First-principles data

A-lanthanum oxide, H-Sr pair ($\mathrm{H_{i}}$–$\mathrm{Sr_{La}}$), charge -1, spin 1/2, about Cs symmetry, nucleus: La with 7 O at 2.32 to 2.77 Å, 4.78 Å from the atom with the most spin, mean of 2 alike
functional: DD-PBE0 on HSE06 geometries
remark: this charge is never the stable one; the isotropic part lacks core polarization
isotropic ¹³⁹La hyperfine coupling a: 25.0 MHz
axial ¹³⁹La hyperfine coupling b (A∥ = a + 2b): 3.84 MHz